Computed values

At the r2SCAN with HSE06 band edges level, the SiGe(001)–ReO3 interface (remark: this method failed its lab check) shows an electron injection barrier of 0.94 eV and a hole injection barrier of 0.09 eV.
According to r2SCAN+rVV10 with HSE06 band edges, PrOBr(001) grown on BaSe(100) (remark: 4f levels left out) has a valence band discontinuity ΔE_v (positive if higher in PrOBr) of -3.10 eV and a conduction band discontinuity ΔE_c (positive if higher in PrOBr) of -0.39 eV.